compound & symmetry & system & method & remark & result \\
\hline
the reaction Ta(HCl)(NH2)* → Ta(NH2)* + HCl* on N-terminated ε-TaN(10-11) & - & - & RPBE//rev-vdW-DF2 & freeing the products takes more than this barrier; the barrier may be far too high, as the path may not begin at the reactant's lowest pose; a reactant or product has no intact minimum; further bonds break past the saddle & intrinsic activation energy of the surface step, from the adsorbed reactant 0.35 eV \\
ZrCl4 adsorbed on dried amorphous SiO2, with strained, exposed Si and 1.4 free OH per nm² & - & coverage 0.69 per nm², reacted: split into ZrCl3 (on O) and Cl (on Si), 1 Zr-Cl bond opened & RPBE-D3//r2SCAN+rVV10 & the same calculation in r2SCAN+rVV10 missed its lab check; one small patch, and a learned potential made the glass; the surface is metastable, as it has a lower form; other products may be lower & E_ads for reactive adsorption from the gas phase (negative if exothermic) -2.72 eV \\
HfZrO4 & P21 & Cu on Zr's site, an ordered alloy, in the growth that favours it most, with chemical potentials relative to the elements of -0.47 eV for Cu and -9.04 eV for Zr & r2SCAN with HSE06 band edges & not checked against measurements & formation energy in the -3 charge state with the Fermi level at the valence band maximum 10.12 eV; defect formation enthalpy with the Fermi energy at midgap 0.67 eV \\
F/ML-MoS2 at 1.4 F per nm² & - & removal of one surface atom as SF2(g), 1.40 nm^2 surface supercell & r2SCAN+rVV10 & not checked against measurements; an upper bound & energy of removal at the most favourable site found, using surface ligands where any are needed 1.93 eV \\
bare Ru(0001) & - & reaction Ti(NMe2)3* → Ti(NMe2)2* + NMe2* (further dissociation; following Ti(NMe2)4 → Ti(NMe2)3* + NMe2*; the grafted Ti is bonded to three Ru of the surface), 1.01 nm² cell & transition-state theory on rev-vdW-DF2//r2SCAN+rVV10 & not checked against measurements & log10 of the rate coefficient for crossing the barrier, in s⁻¹, at 100 °C 4.3; log10 of the rate coefficient for crossing the barrier, in s⁻¹, at 200 °C 6.1; log10 of the rate coefficient for crossing the barrier, in s⁻¹, at 300 °C 7.3; log10 of the rate coefficient for crossing the barrier, in s⁻¹, at 400 °C 8.2 \\
Si-Si bond cleavage in Si(SiH3)2(OH)-SiH3 (a cluster model of silicon) by HF in aqueous solution & - & 1 M etchant, 4 more waters treated explicitly, associative channel & LC-ωPBE-D3(BJ)/SMD//B3LYP-D4 & this method missed its lab check & largest free energy barrier at 25 °C measured from the reactants or any preceding minimum 109.8 kJ/mol; log10 of the Eyring rate constant per bond (s⁻¹) at 25 °C and 1 M etchant -6.4 \\
amorphous phase of In-Ga-Zn-O with 2:1:1 cation stoichiometry & - & O atom (bonded to 2 In and 2 Ga; 2.60 Å from the defect) at an O vacancy (charge 0; the missing O was bonded to 2 Ga and 1 Zn; nearest metals Zn at 1.5 Å, Ga at 1.6 Å, Ga at 2.3 Å, Ga at 2.5 Å and Ga at 3.4 Å) & HSE06 on r2SCAN geometries & such values missed their lab check; a learned potential made the glass & ¹⁷O QCC (C_Q) -2.16 MHz \\
a parallel bilayer of MoSe2 in AbA BcB stacking & - & at +2% biaxial strain, sites lettered from the bottom, anions in capitals & rev-vdW-DF2 with spin-orbit coupling & not checked against measurements & E_VBM(Γ) − E_vac (top side) -5.246 eV; layer-projected weight of the valence band maximum (VBM) on layer 1 from the bottom 46 %; layer-projected weight of the valence band maximum (VBM) on layer 2 from the bottom 54 %; EC(K) − E_vac,top -4.366 eV; fraction of the CBM probability density in layer 1 from the bottom 100 %; fraction of the CBM probability density in layer 2 from the bottom 0.00 % \\
a-SiO2 between two W(110) contacts (1.8 extra O/nm²) & - & model's only W atom bonded to six W and two O in the electrode in a stack & PBEsol on r2SCAN geometries & atoms' shifts narrowly missed their lab check; one small model of the interface; the stack has a lower, rebuilt form & initial-state W 4f binding energy minus its mean value inside the electrode 0.37 eV \\
first transition state in the aqueous cleavage of the Si-O bond of Si(OSiH3)3-OH (a cluster model of SiO2) by OH⁻ & - & 3 further explicit waters, etchant at 1 mol/L, associative path; at this point: Si-O forms and 2 H transfers & ωB97M-V/SMD//B3LYP-D4 & - & Si(central)–O(leaving) Wiberg index 0.79; central Si atomic charge (IAO) 1.87 e; IAO partial charge of the leaving oxygen atom -0.94 e; Wiberg bond index of the forming Si–O bond 0.29 \\
otherwise H-covered Si(001)-(2×1) with SB steps (rebonded) & - & reaction SiH3* + H* → SiH2* + H2(g) (elimination from an adsorbed fragment; the group's H leaves with the other site's H) at two neighbouring rebonded atoms at a step's foot (Si-SiH3 and Si-H), periodic surface cell, 4.73 nm² & r2SCAN+rVV10 & not checked against measurements & ΔE‡ 3.01 eV; Ea,rev (from adsorbed products) 1.84 eV \\
rutile TiO2 & - & (110) film strained 25% of the way to the lattice of SnO2, space group Imma & r2SCAN+rVV10 & not checked against measurements; its symmetry isn't settled & strain-induced energy change ΔE from the zero-stress state 24.9 meV per formula unit; mean biaxial stress (negative if compressive) 7.0 GPa; in-plane strain εa imposed through the basal lattice constant (tensile > 0) 0.89 %; in-plane misfit strain from the c lattice constant (tensile positive) 2.12 % \\
TiO2 (anatase) & - & film with +1% equibiaxial strain in the (101) plane, C2/m symmetry, axes labeled as in undistorted anatase & r2SCAN+rVV10 & not checked against measurements & a 3.751 Å; b 3.813 Å; lattice constant c 9.596 Å; Vf.u. 34.31 Å3; greatest deviation of any interaxial angle from 90° 0.8 deg \\
amorphous Si3N4 with 4.3 NH2 and 4.3 NH per 100 Å² of surface & - & reaction MoOF4 → MoOF3* + F*, in-plane cell area 1.16 nm², pressure of the gas 10 Pa & transition-state theory on r2SCAN+rVV10 & this method missed its lab check on sticking probabilities; an electron probably moves on adsorption; its edge-sharing tetrahedra may be unusually reactive; one patch of a glass that a learned potential made; the slab has a lower form; with estimated vibrations & log10(ν / s⁻¹) of the reaction out of the adsorbed state at 250 °C 12.6; log k (base 10, k in s⁻¹) for the surface reaction from the adsorbed state at 250 °C 2.4 \\
SiH3 adsorbed on Si-terminated CoSi2(111) precovered with 6.3 CH2CHCH2 per nm² & - & 1.12 nm² cell & optB88-vdW//rev-vdW-DF2 & the same calculation in rev-vdW-DF2 missed its lab check on clean surfaces; the surface itself rearranges; the layer rearranges into a higher form than its reference, and a lower one may exist; the search may have missed a lower arrangement of the layer & energy of formation from SiH4(g) and H2(g) 0.19 eV; adsorption energy difference from the bare surface (positive if weaker) 0.99 eV \\
monoclinic HfO2 & P21/c & C on O's site next to interstitial H, on the O site with 4 Hf neighbours at a mean 2.20 Å, net spin 1 μB at charge 0 and 0 μB at charge -1, in a metastable form at charge 0 & DFT-r2SCAN & one charge is never the lowest (negative U); such values missed their lab check & reorganization energy in charge state 0, from the optimized geometry of charge state -1 0.96 eV; dimensionless Huang–Rhys coupling constant S for the defect relaxing in charge state 0 from its charge -1 geometry 25; effective phonon energy at charge 0, 0/-1 configuration coordinate 31 meV; reorganization energy in charge state -1, from the optimized geometry of charge state 0 1.01 eV; dimensionless Huang–Rhys coupling constant S for the defect relaxing in charge state -1 from its charge 0 geometry 25; effective phonon energy at charge -1, 0/-1 configuration coordinate 34 meV \\